{"compound": "La2FeAlO6", "space_group": "P4/mmm", "method": "DFT-PBEsol", "V/N [A^3/atom]": 10.8}
{"compound": "Si6GeSn5", "space_group": "Cm", "method": "PET-OMat-S (machine-learned potential)", "G_H [GPa]": 27.73, "isotropic Young's modulus in the Voigt–Reuss–Hill (VRH) scheme [GPa]": 69.49, "Hill-averaged Poisson ratio": 0.253, "empirical Vickers hardness estimate [GPa]": 4.187, "polycrystalline longitudinal elastic wave velocity v_l [km s⁻¹]": 4.569, "transverse wave speed c_T in a polycrystalline solid [km s⁻¹]": 2.626}
{"compound": "SiGeO4", "space_group": "P21/c", "system": "+2.25% biaxial strain in the (001) plane, other dimensions held", "method": "DFT-PBEsol", "conduction-band effective mass [m0]": 0.32}
{"compound": "monoclinic HfO2", "space_group": "P21/c", "system": "+1% biaxial strain in the (001) plane", "method": "PET-OMat-S (machine-learned potential)", "energy difference ΔE with respect to the unstrained lattice [meV atom⁻¹]": 2.797, "avg. in-plane stress (+ = tension) [GPa]": 3.837}